Computed values

- Si vacancy near the SiO2/4H-SiC(0001) and (000-1) interfaces, SiO2 on carbon-face (000-1) 4H-SiC, site in the SiC 3.8 Å away from interface 2, with 4 nearest-neighbour C: HSE06 (remark: one site in one model; this method missed its lab check) E_vert(-1 → -2) − EV in 4H-SiC 2.81 eV, E_rel (q: -1 → -2, after the vertical transition) 0.37 eV, E_vert(-2 → -1) − EV in 4H-SiC 2.08 eV, E_rel (q: -2 → -1, after the vertical transition) 0.36 eV, ΔQ between the relaxed geometries of charge states -1 and -2 1.0 amu^½ Å